crystal; space group; case; method; remark; result; measured
EuHBr; #129; -; r2SCAN+SOC; -; "largest atomic spin magnetic moment 6.560 Bohr magnetons; magnitude of the largest atomic orbital magnetic moment 0.083 Bohr magnetons"; -
Nd2O2S; #164; -; HSE06; -; largest atomic spin magnetic moment 2.883 Bohr magnetons; -
YMnC2(11-20) slab; #194; film thickness 5.0 Å; HSE06; doubtful: the result may have an error that comes from the set-up or the analysis; largest atomic spin magnetic moment 2.944 Bohr magnetons; -
In2V2O7; #12; -; EV93; -; largest atomic spin magnetic moment 1.009 Bohr magnetons; -
Li2NiO2; -; (0001) film, about 10 Å thick; PBEsol+SOC; -; "largest atomic spin magnetic moment 1.490 Bohr magnetons; magnitude of the largest atomic orbital magnetic moment 0.134 Bohr magnetons"; -
SrBeF4; #14; substitutional Ga on the Be site (Ga_Be), substituted fraction x = 1/8; HSE06; doubtful: two programs disagree under PBEsol; largest atomic spin magnetic moment 0.172 Bohr magnetons; -
W6PCl17; Imm2; neutral F interstitial, 24-atom cell; r²SCAN; doubtful: the result may have an error that comes from the set-up or the analysis; largest atomic spin magnetic moment 0.659 Bohr magnetons; -
RbTbZnTe3; #63; -; r²SCAN; not the ground state; largest atomic spin magnetic moment 5.782 Bohr magnetons; -
HgCoC4N4Se4; #82; -; r²SCAN; -; largest atomic spin magnetic moment 2.479 Bohr magnetons; -
NdO2; #12; -; PBEsol+SOC; -; "largest atomic spin magnetic moment 2.785 Bohr magnetons; magnitude of the largest atomic orbital magnetic moment 2.199 Bohr magnetons"; -
NiZnGeO4; #63; -; LDA+U; not the ground state; largest atomic spin magnetic moment 1.744 Bohr magnetons; -
FeNb2O6; #12; -; HISS; -; largest atomic spin magnetic moment 3.573 Bohr magnetons; FeNb2O6 (Pbcn): ordered moment 3.87 μB (for Fe, 4.2 K)
Cu3O2F2(010) slab; #14; film thickness 12.0 Å; r2SCAN+D3(BJ)-ATM; -; largest atomic spin magnetic moment 0.700 Bohr magnetons; -
Na4LiRuO4; #5; -; r²SCAN; -; "largest atomic spin magnetic moment 2.222 Bohr magnetons; mixing energy relative to Li5RuO4 and Na5RuO4 in the C2/m structure 33.08 meV atom⁻¹"; -
GdSi(010) slab; #62; film thickness 3.8 Å; HSE06; -; largest atomic spin magnetic moment 7.104 Bohr magnetons; -
Ca3Mn6SI17; #8; -; LDA+U; -; largest atomic spin magnetic moment 4.568 Bohr magnetons; -